Within r2SCAN+rVV10, initially unpassivated copper (110) surface with chlorine adsorbed to an areal density of 1.4 atoms/nm² (simulation cell with a 0.72 nm² cross-section parallel to the surface) is found to have a mean Bader charge before the modification (surface Cu bonded to 1 Cl of the added atoms) of 0.00 e, a mean Bader charge after the modification (surface Cu bonded to 1 Cl of the added atoms) of 0.21 e, a mean length of the intact back bonds to Cu before the modification (surface Cu bonded to 1 Cl of the added atoms) of 2.474 Å and a mean length of the intact back bonds to Cu after the modification (surface Cu bonded to 1 Cl of the added atoms) of 2.517 Å.
Within r2SCAN+rVV10, hydroxylated rutile SnO2(110), with 4.7 terminal OH and 4.7 bridging OH per nm², after adsorbing 4.7 HF per nm² (1.29 nm² cell) (remark: sensitive to the slab's thickness) is found to have a mean Bader charge before the modification (surface O bonded to 1 H of the added atoms) of -1.24 e and a mean Bader charge after the modification (surface O bonded to 1 H of the added atoms) of -1.23 e.
Within r2SCAN+rVV10, hydroxylated anatase TiO2(001), with 4.7 terminal OH per nm², after adsorbing 3.1 HCl per nm² (1.28 nm² cell) is found to have a mean Bader charge before the modification (surface Ti bonded to 1 Cl of the added atoms) of 2.31 e, a mean Bader charge after the modification (surface Ti bonded to 1 Cl of the added atoms) of 2.33 e, a mean length of the intact back bonds to O before the modification (surface Ti bonded to 1 Cl of the added atoms) of 1.917 Å and a mean length of the intact back bonds to O after the modification (surface Ti bonded to 1 Cl of the added atoms) of 1.958 Å.
hydroxylated bixbyite In2O3(111) with a bridging OH coverage of 3.4 per nm², in which 2.3 OH per nm² have been replaced by Cl (simulation cell with a 1.78 nm² cross-section parallel to the surface) was studied in r2SCAN+rVV10, where its mean Bader charge before the modification (surface In bonded to 1 Cl of the added atoms) equals 1.96 e, its mean Bader charge after the modification (surface In bonded to 1 Cl of the added atoms) equals 1.93 e, its mean length of the intact back bonds to O before the modification (surface In bonded to 1 Cl of the added atoms) equals 2.200 Å and its mean length of the intact back bonds to O after the modification (surface In bonded to 1 Cl of the added atoms) equals 2.184 Å.
Si0.5Ge0.5(100)-(2×1), with one H on each dimer atom, after replacing 6.5 H per nm² by F (1.23 nm² cell) was studied in r2SCAN+rVV10 (remark: a rebuilt layer, which a real surface needn't reach; one random arrangement of the alloy), where its mean Bader charge before the modification (lifted surface Si bonded to 3 F of the added atoms) equals 0.96 e and its mean Bader charge after the modification (lifted surface Si bonded to 3 F of the added atoms) equals 2.65 e.
Within r2SCAN+rVV10, H-covered AlN(10-10) at a coverage of 19.4 H atoms/nm², starting from the clean surface (simulation cell with a 0.93 nm² cross-section parallel to the surface) (remark: a rebuilt layer, which a real surface needn't reach) is found to have a mean Bader charge before the modification (surface N bonded to 1 H of the added atoms) of -2.45 e, a mean Bader charge after the modification (surface N bonded to 1 H of the added atoms) of -2.08 e, a mean length of the intact back bonds to Al before the modification (surface N bonded to 1 H of the added atoms) of 1.829 Å and a mean length of the intact back bonds to Al after the modification (surface N bonded to 1 H of the added atoms) of 1.885 Å.
initially bare GaN(10-10), after replacing 4.1 N per nm² by 3 Cl each (0.99 nm² cell) was studied in r2SCAN+rVV10 (remark: a rebuilt layer, which a real surface needn't reach), where its mean Bader charge before the modification (surface Ga bonded to 1 Cl of the added atoms) equals 1.64 e, its mean Bader charge after the modification (surface Ga bonded to 1 Cl of the added atoms) equals 1.65 e, its mean length of the intact back bonds to N before the modification (surface Ga bonded to 1 Cl of the added atoms) equals 1.925 Å and its mean length of the intact back bonds to N after the modification (surface Ga bonded to 1 Cl of the added atoms) equals 1.916 Å.
bare HfO2(001) (monoclinic, rearranged, 11.4 O replaced per nm², 2 F added per O removed) (simulation cell with a 1.05 nm² cross-section parallel to the surface) was studied in r2SCAN+rVV10 (remark: a rebuilt layer, which a real surface needn't reach), where its mean Bader charge before the modification (surface Hf bonded to 2 F of the added atoms) equals 2.72 e, its mean Bader charge after the modification (surface Hf bonded to 2 F of the added atoms) equals 2.77 e, its mean length of the intact back bonds to O before the modification (surface Hf bonded to 2 F of the added atoms) equals 2.141 Å and its mean length of the intact back bonds to O after the modification (surface Hf bonded to 2 F of the added atoms) equals 2.123 Å.
Ir(111), with a quarter layer of O in fcc hollows (2×2), after adsorbing 15.7 Cl per nm² (simulation cell with a 1.02 nm² cross-section parallel to the surface) was studied in r2SCAN+rVV10 (remark: a rebuilt layer, which a real surface needn't reach), where its mean Bader charge before the modification (lifted surface Ir bonded to 4 Cl of the added atoms) equals 0.23 e, its mean Bader charge after the modification (lifted surface Ir bonded to 4 Cl of the added atoms) equals 1.39 e, its mean length of the intact back bonds to Ir, O before the modification (lifted surface Ir bonded to 4 Cl of the added atoms) equals 2.253 Å and its mean length of the intact back bonds to Ir, O after the modification (lifted surface Ir bonded to 4 Cl of the added atoms) equals 2.444 Å.
originally adsorbate-free NiSi(010) (space group setting Pnma, shortest cell edge b) after an uptake of 28.3 H atoms/nm² (simulation cell with a 1.13 nm² cross-section parallel to the surface) was studied in r2SCAN+rVV10 (remark: a rebuilt layer, which a real surface needn't reach; the starting surface has a lower form), where its mean Bader charge before the modification (surface Ni bonded to 1 H of the added atoms) equals -0.55 e, its mean Bader charge after the modification (surface Ni bonded to 1 H of the added atoms) equals -0.42 e, its mean length of the intact back bonds to Si before the modification (surface Ni bonded to 1 H of the added atoms) equals 2.338 Å and its mean length of the intact back bonds to Si after the modification (surface Ni bonded to 1 H of the added atoms) equals 2.320 Å.
Within r2SCAN+rVV10, β-Si3N4(0001) with 6.0 NH2 and 6.0 NH per nm², after adsorbing 4.0 HCl per nm² (1.50 nm² cell) is found to have a mean Bader charge before the modification (lifted surface N bonded to 2 H of the added atoms) of -1.57 e and a mean Bader charge after the modification (lifted surface N bonded to 2 H of the added atoms) of -1.13 e.
Within r2SCAN+rVV10, initially unpassivated platinum (111) surface with chlorine adsorbed to an areal density of 3.7 atoms/nm² (simulation cell with a 0.80 nm² cross-section parallel to the surface) (remark: r2SCAN+rVV10's magnetism here may be an artefact) is found to have a mean Bader charge before the modification (surface Pt bonded to 1 Cl of the added atoms) of -0.05 e, a mean Bader charge after the modification (surface Pt bonded to 1 Cl of the added atoms) of 0.11 e, a mean length of the intact back bonds to Pt before the modification (surface Pt bonded to 1 Cl of the added atoms) of 2.782 Å and a mean length of the intact back bonds to Pt after the modification (surface Pt bonded to 1 Cl of the added atoms) of 2.797 Å.